[r²SCAN] La2NiGeN (space group P21/m): formation energy from the elements = -1.02 eV per atom
[r2SCAN+U] NpAm6O12 (space group R-3): shortest Np–O bond length = 2.16 Å, shortest Am–O bond length = 2.26 Å